A vacancy on the Mg sublattice (VMg) in Mg3ZnO4 (space group Pmmm) (site 1a at 0 0 0) was studied in r2SCAN with HSE06 band edges (remark: further charges may be stable), where its emission linewidth at 300 K for electron capture by the -1 charge state equals 0.67 eV.
A Mg substitutional on Al (MgAl) in theta-aluminum(III) oxide (site 4i at 0.34 0 0.18) was studied in DFT-HSE06 (remark: further charges may be stable), where its emission linewidth at 300 K for electron capture by the 0 charge state equals 0.78 eV.
As on Ge's site in cristobalite-like GeSe2 (space group I-42d) was studied in r2SCAN+rVV10 with HSE06 band edges, where its emission linewidth at 300 K for electron capture by the 0 charge state equals 0.37 eV.
The H interstitial (H(i)) in P2S7 (space group P21/c) was studied in r2SCAN+rVV10 with HSE06 band edges, where its PL band width W(300 K) for hole capture by the 0 state equals 0.58 eV.